Calculated properties

## Mg₃Se₂Te in #9
DFT-PBEsol results
lowest optical phonon at the zone centre (negative if imaginary): 44.11 cm⁻¹

## Sr-Ca-Au compound SrCa₄Au₂ in #11
DFT-PBEsol results
lowest optical phonon at the zone centre (negative if imaginary): 16.94 cm⁻¹

## scandium bismuth sulfide (Sc₂BiS) in #166
MACE-MPA-0 (machine-learned potential) results
lowest optical phonon at the zone centre (negative if imaginary): 112.3 cm⁻¹

## Ti-Mo-Al compound Ti₂MoAl₃ in #65
DFT-PBEsol results
lowest optical phonon at the zone centre (negative if imaginary): 186.2 cm⁻¹

## La-Ni-Bi compound LaNiBi in #216
BLYP results
lowest optical phonon at the zone centre (negative if imaginary): 89.15 cm⁻¹

## Pd-Cu-In compound PdCuIn₄ in #97
PET-OMAD-S (machine-learned potential) results
lowest optical phonon at the zone centre (negative if imaginary): 69.85 cm⁻¹

## Lu₂S₂Te in #71
DFT-PBEsol results
lowest optical phonon at the zone centre (negative if imaginary): 34.33 cm⁻¹

## HfSn₂GeO₈ in #65
MACE-MPA-0 (machine-learned potential) results
lowest optical phonon at the zone centre (negative if imaginary): 110.9 cm⁻¹

## Ca-Mg-In compound Ca₃Mg₃In₂ in #189
PET-OMat-S (machine-learned potential) results
lowest optical phonon at the zone centre (negative if imaginary): 66.70 cm⁻¹

## Mn-Fe-Ni compound MnFe₂Ni₃ in #38
PET-OMat-S (machine-learned potential) results
lowest optical phonon at the zone centre (negative if imaginary): 162.5 cm⁻¹

## TaNb3As2P2 in Cm
PET-OMat-S (machine-learned potential) results
lowest optical phonon at the zone centre (negative if imaginary): 121.2 cm⁻¹

## Ni-Au-Ag-In compound NiAuAgIn₂ in #156
DFT-PBEsol results
lowest optical phonon at the zone centre (negative if imaginary): 61.98 cm⁻¹

## YBiO₂I₂ in #99
BEEF-vdW results
lowest optical phonon at the zone centre (negative if imaginary): 36.50 cm⁻¹

## nickel bismuth telluride (NiBiTe) in #31
MACE-MPA-0 (machine-learned potential) results
lowest optical phonon at the zone centre (negative if imaginary): 58.56 cm⁻¹

## V-Co compound V₇Co in #139
MEAM (force field) results
lowest optical phonon at the zone centre (negative if imaginary): 130.7 cm⁻¹

## Nb-Rh compound NbRh₅ in #65
DFT-PBEsol results
lowest optical phonon at the zone centre (negative if imaginary): 152.8 cm⁻¹

## MgIrGe in P-62m
DFT-PBEsol results
lowest optical phonon at the zone centre (negative if imaginary): 87.36 cm⁻¹

## V-Cu compound V₃Cu in #65
PET-MAD-S 1.6 (machine-learned potential) results
lowest optical phonon at the zone centre (negative if imaginary): 81.06 cm⁻¹

## Ta2NbSiC4 in P3m1
PET-MAD-S 1.6 (machine-learned potential) results
lowest optical phonon at the zone centre (negative if imaginary): 79.99 cm⁻¹

## Ba-Au-Cu compound Ba₂AuCu in #38
DFT-PBEsol results
lowest optical phonon at the zone centre (negative if imaginary): 62.20 cm⁻¹

## La3Ga3Ge in Imm2
DFT-PBEsol results
lowest optical phonon at the zone centre (negative if imaginary): 54.13 cm⁻¹

## lanthanum nickel germanide (La₂Ni₃Ge) in #187
PET-OMat-S (machine-learned potential) results
lowest optical phonon at the zone centre (negative if imaginary): 74.76 cm⁻¹

## La-Pt-Ni-In compound La₃Pt₂NiIn₃ in #189
PET-OMat-S (machine-learned potential) results
lowest optical phonon at the zone centre (negative if imaginary): 65.49 cm⁻¹

## CaZrO3 in Cmcm
DFT-PBEsol results
lowest optical phonon at the zone centre (negative if imaginary): 74.80 cm⁻¹